Compound; Symmetry; Case; Theory; Remark; Result
In2GaSe3; C2/m, monoclinic; -; r²SCAN+D3(BJ); -; "ρ 5.342 g/cm^3; average nearest-neighbor distance 2.548 Å; cell parameter a 16.95 Å; b-axis length 3.922 Å; c-axis lattice parameter 10.21 Å; angle between the a and c axes of the conventional cell 100.9 °"
Mn3FeAl4; P4/mmm, tetragonal; -; DFT-r2SCAN; doubtful: it relaxed to a cell whose proportions differ from the given one's by over 8%; "DOS near E_F (about ±0.2 eV) 0.554 states/eV per atom; spin polarisation of the electronic states near the Fermi level -48.69 %; largest atomic spin magnetic moment 2.862 Bohr magnetons"
tin(II) oxide (SnO); Pca21, orthorhombic; at 6 GPa; DFT (LDA); without LO-TO splitting; maximum zone-center phonon frequency (no LO-TO splitting) 493 cm-1
Hf3CN2; I4/mmm; -; LAK; doubtful: it includes the strain energy of another functional's geometry; ΔH_f -1.6 eV per atom